Calculated properties

* trigonal TiHfSe2Te2 (P3m1): LDA (remark: doubtful) N(E) within ~0.4 eV of EF 0.314 states/eV per atom
* rhombohedral BaHfSbBi (R3m): PBE N(E) within ~0.4 eV of EF 0.298 states/eV per atom
* SnGe3 (P3m1): PBE (remark: doubtful) N(E) within ~0.4 eV of EF 0.141 states/eV per atom
* ZrTiSi4 (Amm2), neutral Si vacancy (site 4 of 4), 54-atom cell: PBE N(E) within ~0.4 eV of EF 0.274 states/eV per atom
* Ni3PtSi4 (Pm), Ag substituting for Ni (site 2 of 3), 1 in 12: r²SCAN+rVV10 N(E) within ~0.4 eV of EF 0.285 states/eV per atom
* Zr3C (P6322): SCAN N(E) within ~0.4 eV of EF 0.909 states/eV per atom
* monoclinic Re2W2S4Te3Se (Pm): vdW-DF N(E) within ~0.4 eV of EF 0.442 states/eV per atom, maximum site-projected spin moment 0.010 Bohr magnetons
* monoclinic ordered Hf0.5Ti0.5Si2 (P21/m): PBEsol N(E) within ~0.4 eV of EF 0.265 states/eV per atom
* hexagonal AlTa3C2 (P63/mmc), neutral C-on-Al antisite, 48-atom host supercell: rev-vdW-DF2 N(E) within ~0.4 eV of EF 0.246 states/eV per atom
* alpha-ThSi2-type LaSi2 (I41/amd): LDA N(E) within ~0.4 eV of EF 0.478 states/eV per atom
* trigonal WTaSSe3 (P3m1), substitutional Nb on the W site, 25% Nb-doped: PBE N(E) within ~0.4 eV of EF 0.470 states/eV per atom
* Au2CuSn3 (Cmc21): LDA N(E) within ~0.4 eV of EF 0.352 states/eV per atom
* trigonal In3NPAs (P3m1), substitutional O on the N site, 25% O-doped: PBEsol N(E) within ~0.4 eV of EF 0.122 states/eV per atom
* 2H-TaS2 (P63/mmc): PBE+D3(BJ) (remark: doubtful) N(E) within ~0.4 eV of EF 0.615 states/eV per atom
* orthorhombic NbTi3Si8 (Amm2), substitutional As on the Si site (next to 2 Nb, 4 Si and 2 Ti), 12.5% As-doped: PBEsol N(E) within ~0.4 eV of EF 0.434 states/eV per atom
* rhombohedral HfTiCN (R3m), neutral N vacancy, 28-atom host supercell: PBEsol N(E) within ~0.4 eV of EF 0.271 states/eV per atom
* tetragonal NiLaBN (P4/nmm), substitutional S on the N site, 25% S-doped: r²SCAN N(E) within ~0.4 eV of EF 0.407 states/eV per atom
* hexagonal Al5W (P6322), neutral Al vacancy (site 1 of 3), 48-atom host supercell: optB88-vdW N(E) within ~0.4 eV of EF 0.220 states/eV per atom
* lautite (CuAsS) (Pnma), substitutional Ge on the As site, 1 out of 8: r²SCAN N(E) within ~0.4 eV of EF 0.186 states/eV per atom
* monoclinic GeSi4C4Sn (Cm), substitutional B on the C site (site 1 of 4), 1 out of 12: GFN1-xTB (tight binding) N(E) within ~0.4 eV of EF 0.061 states/eV per atom
* NbScSe2Te2, substitutional Sn on the Sc site in a sheet, 25% Sn-doped: PBEsol N(E) within ~0.4 eV of EF 0.390 states/eV per atom
* rhombohedral In2NS (R-3m): PBE+D3 N(E) within ~0.4 eV of EF 0.249 states/eV per atom
* TiSe2, substitutional Sc on the Ti site in a sheet, 25% Sc-doped: r²SCAN N(E) within ~0.4 eV of EF 0.308 states/eV per atom
* monoclinic NbTaC (P2/m), neutral C self-interstitial, 24-atom host supercell: PBE (remark: doubtful: the average over energy may be far from the value at the Fermi level itself, and can even change the other way) N(E) within ~0.4 eV of EF 0.368 states/eV per atom